The reaction O-H* + RuCp2 → O-Ru(C5H5)* + CpH (RuCp2 = bis(cyclopentadienyl)ruthenium) on OH-terminated amorphous SiO2 (4.1 OH nm⁻²) (1.45 nm² supercell) was studied in optB88-vdW//r2SCAN+rVV10 (remark: r2SCAN+rVV10 missed its lab check on barriers; one patch of a glass that a learned potential made; the reference surface relaxed to a lower form; the slab has a lower form), where its transition-state energy relative to the separated reactants equals 0.25 eV. The reaction Mo(NtBu)2(NMe2)2 → Mo(NtBu)2(NMe2)* + NMe2* (Mo(NtBu)2(NMe2)2 = bis(tert-butylimido)bis(dimethylamido)molybdenum) at a full inhibitor layer of acetic acid (bound by AcOH → C2H3O2* + ½ H2; 5.6 per nm²), less one molecule per cell, on clean TiN (100) facet (1.78 nm² supercell) was studied in optB88-vdW//r2SCAN+rVV10 (remark: not checked against measurements; a structure isn't fully relaxed; from a constrained structure, not a true saddle), where its transition-state energy relative to the separated reactants equals 0.75 eV, its activation barrier relative to the adsorbed state equals 2.14 eV and its transition-state energy difference between the inhibited and uninhibited surfaces (inhibited − uninhibited, each at its best site) equals 3.37 eV. Within rev-vdW-DF2//r2SCAN+rVV10, the reaction O-H* + HfI4 → O-HfI3* + HI at a full inhibitor layer of ethanol (bound by EtOH + OH* → C2H5O* + H2O; 5.9 per nm²) on OH-terminated amorphous HfO2 (6.7 OH nm⁻²) (1.19 nm² supercell) (remark: not checked against measurements; a lower path may exist; an unconfirmed saddle; one patch of a glass that a learned potential made) is found to have a transition-state energy relative to the separated reactants of 0.53 eV, an activation barrier relative to the adsorbed state of 1.13 eV and a transition-state energy difference between the inhibited and uninhibited surfaces (inhibited − uninhibited, each at its best site) of 2.26 eV. Within rev-vdW-DF2//r2SCAN+rVV10, the reaction [C3H9OSi]* + Hf(NMe2)4 → NMe2* + [C3H9OSi]Hf(NMe2)3* (Hf(NMe2)4 = tetrakis(dimethylamido)hafnium) at a full inhibitor layer of methoxytrimethylsilane (bound by SiMe3(OMe) → SiC4H11O* + ½ H2; 2.5 per nm²), less one molecule per cell, on bare Ru(0001) (1.57 nm² cell) (remark: not checked against measurements; from a constrained structure, not a true saddle) is found to have a transition-state energy relative to the separated reactants of 0.34 eV and an activation barrier relative to the adsorbed state of 1.27 eV. Within r2SCAN+rVV10, the reaction Si(OH)(OtBu)3 → Si(OtBu)3* + OH* (Si(OH)(OtBu)3 = tris(tert-butoxy)(hydroxy)silane) on clean molybdenum (110) surface (1.12 nm² supercell) (remark: this method missed its lab check on barriers; crowded by its periodic images) is found to have a transition-state energy relative to the separated reactants of -1.90 eV. The reaction [C2F3O2]* + MoO2Cl2 → Cl* + [C2F3O2]MoO2Cl at a full inhibitor layer of CF3COOH (bound by CF3COOH + NH2* → C2O2F3* + NH3; 3.4 per nm²) on amorphous Si3N4 surface with 4.3 NH2 nm⁻² and 4.3 NH nm⁻² (1.16 nm² supercell) was studied in rev-vdW-DF2//r2SCAN+rVV10 (remark: not checked against measurements; its edge-sharing tetrahedra may be unusually reactive; one patch of a glass that a learned potential made; the slab has a lower form), where its transition-state energy relative to the separated reactants equals 1.45 eV, its activation barrier relative to the adsorbed state equals 1.99 eV, its energy change of reaction from isolated reactants to adsorbed products equals 0.36 eV and its reaction energy from the separated reactants to the separated products equals 0.65 eV. Within rev-vdW-DF2//r2SCAN+rVV10, the reaction [C5H9O2]* + MoCl5 → Cl* + [C5H9O2]MoCl4 at a full inhibitor layer of pivalic acid (bound by tBuCOOH + OH* → C5H9O2* + H2O; 3.6 per nm²), less one molecule per cell, on OH-terminated amorphous Al2O3 (7.2 OH nm⁻²) (1.11 nm² supercell) (remark: not checked against measurements; from a constrained structure, not a true saddle; one patch of a glass that a learned potential made; the slab has a lower form) is found to have a transition-state energy relative to the separated reactants of 0.42 eV and an activation barrier relative to the adsorbed state of 1.13 eV. The reaction O-H* + Hf(NMe2)4 → O-Hf(NMe2)3* + HNMe2 (Hf(NMe2)4 = tetrakis(dimethylamido)hafnium) at a full inhibitor layer of acetylacetone (enol) (bound by Hacac + OH* → C5H7O2* + H2O; 3.0 per nm²) on hydroxylated m-ZrO2(-111) surface (4.5 bridging OH/nm²) (1.33 nm² supercell) was studied in rev-vdW-DF2//r2SCAN+rVV10 (remark: not checked against measurements; a higher saddle may lie on the way; an unconfirmed saddle), where its transition-state energy relative to the separated reactants equals 2.28 eV, its activation barrier relative to the adsorbed state equals 2.78 eV and its transition-state energy difference between the inhibited and uninhibited surfaces (inhibited − uninhibited, each at its best site) equals 4.16 eV. The reaction SiH(NMe2)3 → Si(NMe2)3* + H* (SiH(NMe2)3 = tris(dimethylamino)silane) at a full inhibitor layer of aniline (bound by aniline → C6H6N* + ½ H2; 2.0 per nm²), less one molecule per cell, on bare W(110) (1.48 nm² cell) was studied in optB88-vdW//r2SCAN+rVV10 (remark: not checked against measurements; from a constrained structure, not a true saddle), where its transition-state energy relative to the separated reactants equals -2.12 eV. The reaction Si-CH3 + HCl → Si-Cl + CH4 of one molecule with one Si-CH3 bond in organosilicate glass (SiCOH) in porous form (methyl:Si = 2:3, cell formula Si27C18O45H54) (attack on Si bonded to 3 O and 1 C, cleaving one typical 1.84 Å bond to C that carries 3 H and 1 Si, at 111°, 111° and 112° to that bond) was studied in r2SCAN on r2SCAN+rVV10 geometries (remark: barely checked against measurements; the glass is a bond-switching model; probably about 0.2 eV too low, to judge by coupled cluster on molecules), where its transition-state energy relative to the gas-phase molecule and pristine glass equals 1.83 eV and its barrier height from the molecule's lowest-energy configuration adjacent to the bond equals 1.98 eV.